Simulation summary

crystal & system & theory & remark & share of the named motion in the band [%] \\
\hline
TMS-functionalized SiO$_2$(101) (α-cristobalite, 2.4 OTMS and 2.4 OH per nm²) & band of the symmetric Si-C stretch of CH3 bonded to Si (mixed with the symmetric Si-O stretch of O bonded to two Si; 4 modes per cell), supercell cross-section 1.6 nm² & r2SCAN+rVV10 & one of several forms of this termination; less sure, as it couples to atoms that were held & 71 \\